Within r²SCAN+rVV10, the band of the bend of OH bonded to Si (mixed with the Si-O stretch of OH bonded to Si; motion of the slab's own bonds; 3 modes per cell) at the reacting site before the step O-H* + Hf(OMe)4 → O-Hf(OMe)3* + MeOH on α-cristobalite SiO2(101) surface with 4.9 single silanol groups per nm² (1.6 nm² cell) (remark: such values missed their lab check in r2SCAN+rVV10) is found to have an intensity-weighted mean harmonic frequency of 982 cm^-1.